{"formula": "ordered Pt₂Ge₀.₅Si₀.₅", "sg": "C2/m", "xc": "MACE-MPA-0 (machine-learned potential)", "K_0 [GPa]": 158}
{"formula": "ordered Hf₀.₅Zr₀.₅PI₀.₅Cl₀.₅", "case": "two-dimensional (2D) nanosheet", "xc": "r²SCAN", "CBM depth below vacuum [eV]": 4.4}
{"formula": "CsSr₄", "sg": "R3̄m", "xc": "GGA-PBEsol", "enthalpy of formation [eV/atom]": 0.1}
{"formula": "NiCuAl", "sg": "P3m1", "xc": "GGA-PBE", "total density of states (TDOS) at E_F [states/eV per atom]": 0.513, "mean carrier speed at the Fermi energy [10⁵ m/s]": 5.138}
{"formula": "HfPtSi", "sg": "F4̄3m", "xc": "PET-MAD-S 1.6 (machine-learned potential)", "lowest zone-center optical phonon frequency (negative if imaginary) [1/cm]": 183.4}
{"formula": "ZnTeCl", "sg": "P2₁/m", "xc": "PBE+D3(BJ)", "remark": "doubtful: it relaxed to a cell whose proportions differ from the given one's by over 8%", "electronic DOS in a window of about ±0.2 eV centered on the Fermi energy [states/eV per atom]": 0.145}
{"formula": "Pb₆C₅Ge", "sg": "Cm", "xc": "GGA-PBE", "crystallographic density D_x [g/cm³]": 9.027, "mean nearest-neighbour distance [Å]": 2.353, "cell parameter a [Å]": 17.18, "lattice parameter b [Å]": 3.843, "c-axis length [Å]": 7.874, "conventional unit cell angle β [°]": 103.2}
{"formula": "InGa4N2Sb3", "sg": "R3m", "xc": "r²SCAN", "remark": "doubtful: it includes the strain energy of another functional's geometry", "enthalpy of formation [eV/atom]": 0.1}
{"formula": "LiSrVF₆", "sg": "P3̄1c", "xc": "PBE+U", "enthalpy of formation [eV/atom]": -3.6}
{"formula": "CdNiO₂", "sg": "R3̄m", "case": "+1.2% biaxial strain in the (0001) plane", "xc": "GGA-PBE", "out-of-plane strain ε_⊥ for the (0001) orientation [%]": -1.314}
{"formula": "AuGaS₂", "sg": "P6̄m2", "xc": "PBE+D3(BJ)", "enthalpy of formation [eV/atom]": -0.1}
{"formula": "MgCu₂O₃", "sg": "Cmc2₁", "xc": "GGA-PBEsol", "enthalpy of formation [eV/atom]": -1.2}
{"formula": "ZrSe2", "sg": "P-3m1", "xc": "PBE+rVV10L", "lowest zone-center optical phonon frequency (negative if imaginary) [1/cm]": 95.30}
{"formula": "InSe", "sg": "R3m", "case": "+1.5% biaxial strain in the (0001) plane", "xc": "PBE+D3(BJ)", "atomic volume [Å³ per atom]": 30}
{"formula": "orthorhombic BiF₃", "case": "-3% biaxial strain in the (001) plane", "xc": "PET-OMAD-S (machine-learned potential)", "E_strained − E_unstrained [meV atom⁻¹]": 9.360, "average of the two in-plane principal stresses (tension taken as positive) [GPa]": -3.558}
{"formula": "IrPt₄Al₇", "sg": "P2/m", "case": "at 8 GPa", "xc": "GGA-PBE", "cell parameter a [Å]": 5.117, "lattice parameter b [Å]": 4.229, "c-axis length [Å]": 9.397, "crystallographic density D_x [g/cm³]": 9.752, "mean nearest-neighbour distance [Å]": 2.465, "minimum distance from Pt to its nearest neighbors [Å]": 2.431}
{"formula": "GaAl4P5", "sg": "Imm2", "case": "-1% uniaxial strain along [010]", "xc": "PET-OMat-S+D3(BJ) (machine-learned potential)", "atomic volume [Å³ per atom]": 20}
{"formula": "Fe₃CoMn₂", "sg": "P3m1", "xc": "MS2", "electronic DOS in a window of about ±0.2 eV centered on the Fermi energy [states/eV per atom]": 1.187}
{"formula": "YLuAl2O6", "sg": "P21/c", "xc": "GGA-PBEsol", "harmonic average of the effective mass of holes over crystal directions [m0]": 1.162}
{"formula": "CoFe", "sg": "Cmmm", "case": "-3% biaxial strain in the (001) plane, other dimensions held", "xc": "GGA-PBE", "computed electronic band gap [eV]": 0.0, "experimental value": "unstrained CoFe (phase not stated): band gap = 0 eV (metallic, no gap)"}
{"formula": "SrPd2As2", "sg": "I4/mmm", "case": "at 4 GPa", "xc": "GGA-PBE", "atomic volume [Å³ per atom]": 20}
{"formula": "ordered CdS₀.₁₂₅Se₀.₁₂₅Te₀.₇₅", "sg": "Pmm2", "xc": "PET-OMAD-S (machine-learned potential)", "G_Hill [GPa]": 13.64, "VRH-averaged elastic modulus E [GPa]": 37.00}
{"formula": "AsN", "sg": "Cmc2₁", "xc": "rev-vdW-DF2", "crystallographic density D_x [g/cm³]": 4.969, "mean nearest-neighbour distance [Å]": 1.912, "cell parameter a [Å]": 2.975, "lattice parameter b [Å]": 10.15, "c-axis length [Å]": 3.938, "⟨d⟩ from the N site to its 3 NNs [Å]": 1.927}
{"formula": "ordered Sn₀.₂₅Ge₀.₇₅Se", "sg": "Cmmm", "xc": "PET-OMat-S (machine-learned potential)", "enthalpy of formation [eV/atom]": -0.3}
{"formula": "AgLiZnS₂", "sg": "I4̄m2", "xc": "GGA-PBEsol", "cell parameter a [Å]": 3.722, "c-axis length [Å]": 12.15, "crystallographic density D_x [g/cm³]": 4.822, "mean nearest-neighbour distance [Å]": 2.498}
{"formula": "CuAuReCl₆", "sg": "R3", "xc": "PW91", "largest local spin magnetic moment μ_spin [Bohr magnetons]": 1.992}
{"formula": "Pt₃Pd₃GeSi₂", "sg": "P6̄2m", "xc": "r²SCAN", "cell parameter a [Å]": 6.447, "c-axis length [Å]": 3.709, "crystallographic density D_x [g/cm³]": 12.85, "mean nearest-neighbour distance [Å]": 2.448, "minimum distance from Pd to its nearest neighbors [Å]": 2.558, "distance from Pd to its farthest first-shell neighbor [Å]": 2.931}
{"formula": "PtAuAg2Zn4", "sg": "Pmmm", "xc": "PET-OMat-S (machine-learned potential)", "remark": "doubtful: it relaxed to a cell whose proportions differ from the given one's by over 8%; without LO-TO splitting", "ω_max(Γ) [1/cm]": 170}
{"formula": "Ta₂NbC₃", "sg": "P6̄", "xc": "GGA-PBEsol", "electronic DOS in a window of about ±0.2 eV centered on the Fermi energy [states/eV per atom]": 0.613}
{"formula": "SnSi3C4", "sg": "R3m", "xc": "DFT-LDA", "computed electronic band gap [eV]": 0.0}
{"formula": "Pd", "sg": "Fd-3m", "xc": "GGA-PBEsol", "lowest zone-center optical phonon frequency (negative if imaginary) [1/cm]": -61.13}
{"formula": "fcc Nb", "xc": "WC", "electronic DOS in a window of about ±0.2 eV centered on the Fermi energy [states/eV per atom]": 1.507, "mean carrier speed at the Fermi energy [10⁵ m/s]": 5.005}